Simulation summary

r2SCAN+rVV10 gives a (1 1 0) slab of Sn4PbSe5 [I4/mmm, tetragonal] (6.0 Å thick film) an electron affinity (EA) of 3.22 eV.